r2SCAN predicts that PdTeSe4 [P2/m] has a mean density of states in a window of roughly ±0.4 eV centred on E$_F$ of 0.387 states/eV per atom and a highest zone-center phonon frequency of the computed cell of 225.3 1/cm.

HSE12 predicts that Zn$_2$ScPd$_2$ [C2/m] has a lowest ω$_{opt}$(Γ) (< 0 if imaginary) of 75.03 1/cm.

PBEsol gives FrLuS$_2$ [P6$_3$/mmc] a volume of 27.4 Å^3/atom.

PBEsol gives BeZnSeTe [R3m] (ε_[1$\bar{1}$00] = +3%, uniaxial) a calculated bandgap energy of 1.23 eV.

revTPSS predicts that Mg$_2$HgSTe$_2$ [Imm2] (remark: doubtful: it includes the strain energy of another functional's geometry) has a formation energy from the elements of -0.70 eV atom⁻¹.

HSE06 predicts that Sc$_2$MnAuC [P4/mmm] (pressure: 6 GPa) (remark: not the ground state) has a lowest ω$_{opt}$(Γ) (< 0 if imaginary) of 89.88 1/cm.

PBEsol predicts that TiCu2Sn [I4/mmm] has a ⟨ρλ⟩ (orientational average) of 10.56 10⁻¹⁶ Ω m², a product of resistivity and electron mean free path in the ab plane of 10.95 10⁻¹⁶ Ω m², a c-axis resistivity–mean free path product of 9.848 10⁻¹⁶ Ω m², a ν$_H$ of 0.404, a longitudinal wave velocity of the polycrystalline aggregate of 4.393 km s⁻¹ and a S-wave velocity of the polycrystalline material of 1.762 km s⁻¹.

r2SCAN gives Mg$_3$ZnSe$_4$ [P$\bar{4}$3m] (pressure: 10 GPa) a calculated minimum direct energy gap of 3.366 eV.

When TiO2 (rutile, P42/mnm) is measured, the highest zone-centre phonon is 826 cm⁻¹ (B2g, highest Raman-active mode). r2SCAN gives TiO$_2$ (titanium(IV) oxide) [Pna2$_1$] (remark: without LO-TO splitting) a highest Γ-point phonon frequency of 1010 1/cm.

HSE06+D3 predicts that rhombohedral S [R-3] (at 1 GPa) has a change in cell volume of -10.85 %.

HSE06 predicts that MgTiRhAl [F-43m] (on the lattice of MgTiRhGa) has a calculated minimum direct energy gap of 1.890 eV.

BLYP predicts that RbLi2VO4 [I-42m] (remark: doubtful: it includes the strain energy of another functional's geometry) has a formation energy from the elements of -2.38 eV atom⁻¹.